vdW-DF2 predicts that NiSi (010) (Pmmn) (film thickness 11.5 Å) has a density of electronic states g(E) within roughly 0.2 eV on either side of the Fermi level of 0.367 states/eV per atom.
DFT-PBE gives TaNbN (P4/nmm) a density of electronic states g(E) within roughly 0.2 eV on either side of the Fermi level of 0.570 states/eV per atom.
DFT-PBE predicts that YCuAs2 (100) (P4/nmm) (film thickness 5.8 Å) (remark: doubtful) has a density of electronic states g(E) within roughly 0.2 eV on either side of the Fermi level of 0.440 states/eV per atom.
DFT-PBE gives the (101) surface of CoNiSi4 (P4/mmm) (12.4 Å film) a density of electronic states g(E) within roughly 0.2 eV on either side of the Fermi level of 0.274 states/eV per atom.
DFT (r2SCAN) gives PtCuO2 (110) (Pmna) (film thickness 8.2 Å) a density of electronic states g(E) within roughly 0.2 eV on either side of the Fermi level of 0.594 states/eV per atom.
DFT-PBEsol gives the (11-20) surface of TaRu (R-3m) (8.7 Å film) a density of electronic states g(E) within roughly 0.2 eV on either side of the Fermi level of 1.069 states/eV per atom.
DFT-PBE predicts that Mg2ZnSi2 (001) (P2/c) (film thickness 6.7 Å) (remark: doubtful) has a density of electronic states g(E) within roughly 0.2 eV on either side of the Fermi level of 0.244 states/eV per atom.
DFT (LDA) predicts that α-Ga has a density of electronic states g(E) within roughly 0.2 eV on either side of the Fermi level of 0.204 states/eV per atom.
DFT-PBEsol gives Hf3CN2 (Immm) a density of electronic states g(E) within roughly 0.2 eV on either side of the Fermi level of 0.256 states/eV per atom.
DFT-PBEsol gives In2GaAs2Sb (P3m1) a density of electronic states g(E) within roughly 0.2 eV on either side of the Fermi level of 0.079 states/eV per atom.
DFT-PBEsol gives AgCuSn (001) (I4/mmm) (film thickness 18.9 Å) a density of electronic states g(E) within roughly 0.2 eV on either side of the Fermi level of 0.323 states/eV per atom.
WC predicts that VW2Si6 (Fmmm) has a density of electronic states g(E) within roughly 0.2 eV on either side of the Fermi level of 0.316 states/eV per atom.
DFT (r2SCAN) gives TiNbO4 (010) (Pnc2) (film thickness 7.0 Å) a density of electronic states g(E) within roughly 0.2 eV on either side of the Fermi level of 0.240 states/eV per atom, a spin polarization near the Fermi level of 30.64 % and a maximum local spin moment of 1.047 μB.
DFT (r2SCAN) predicts that V2N3 (P-3m1) has a density of electronic states g(E) within roughly 0.2 eV on either side of the Fermi level of 0.463 states/eV per atom.
DFT (LDA) predicts that the (010) surface of C54 TiSi2 (Fddd) (6.2 Å film) has a density of electronic states g(E) within roughly 0.2 eV on either side of the Fermi level of 0.603 states/eV per atom.
DFT (r2SCAN) predicts that Ag2In5 (100) (C2/m) (film thickness 5.0 Å) (remark: doubtful) has a density of electronic states g(E) within roughly 0.2 eV on either side of the Fermi level of 0.537 states/eV per atom.
DFT (LDA) gives body-centered cubic Ta (110) (film thickness 9.3 Å) a density of electronic states g(E) within roughly 0.2 eV on either side of the Fermi level of 1.285 states/eV per atom.
DFT-PBEsol gives dhcp Co (P63/mmc) a density of electronic states g(E) within roughly 0.2 eV on either side of the Fermi level of 0.907 states/eV per atom, a mean Fermi velocity ⟨v_F⟩ of 3.208 10⁵ m/s, a spin polarization near the Fermi level of -65.29 % and a maximum local spin moment of 1.595 μB. In the lab, Co (phase not stated) shows an ordered moment of 1.71 μB (for Co, spin moment, 3d plus 4s, neutron diffraction).
DFT-PBEsol predicts that Ru2Co3Si5 (110) (P4/mmm) (film thickness 6.1 Å) (remark: doubtful) has a density of electronic states g(E) within roughly 0.2 eV on either side of the Fermi level of 0.440 states/eV per atom.
WC gives TaNb3 (Fm-3m) a density of electronic states g(E) within roughly 0.2 eV on either side of the Fermi level of 1.509 states/eV per atom and a mean Fermi velocity ⟨v_F⟩ of 5.223 10⁵ m/s.
DFT-PBEsol gives YHg (110) (Pm-3m) (film thickness 7.8 Å) (remark: doubtful) a density of electronic states g(E) within roughly 0.2 eV on either side of the Fermi level of 1.054 states/eV per atom.
DFT-PBEsol predicts that the (100) surface of Nb2CN (Imm2) (4.5 Å film) has a density of electronic states g(E) within roughly 0.2 eV on either side of the Fermi level of 0.750 states/eV per atom.
DFT-PBEsol predicts that rock-salt HfN (001) (film thickness 13.6 Å) has a density of electronic states g(E) within roughly 0.2 eV on either side of the Fermi level of 0.272 states/eV per atom.
DFT (LDA) predicts that an ultrathin sheet of ZrSe2 (P63/mmc) (number of layers: 5) (remark: doubtful) has a density of electronic states g(E) within roughly 0.2 eV on either side of the Fermi level of 0.212 states/eV per atom.